Calculated properties

crystal  symmetry  case  theory  work function φ [eV]
TmHg  Pm-3m, no. 221  (110) slab, 5.2-Å-thick slab  PBEsol  3.35
phi-AgIn2  I4/mcm, no. 140  (100) slab, 6.8-Å-thick slab  vdW-DF-cx  3.95